LuNbO$_4$ (P$\bar{4}$m2) | GW (G0W0@PBE) (remark: doubtful: the step to a band edge, which was taken from another method's bands, may not hold here) | calculated min. direct gap 1.667 eV
ordered W$_{0.5}$Mo$_{0.5}$Te$_2$ (Cm), at 1 gigapascals | PBE+D3(BJ) | calculated min. direct gap 0.946 eV